DFT results

gaseous Co(CO)2(NMe3), name: dicarbonyl(trimethylamine)cobalt / ωB97M-V//ωB97X-D3(BJ) (remark: not checked against measurements) / adiabatic electron affinity: 0.17 eV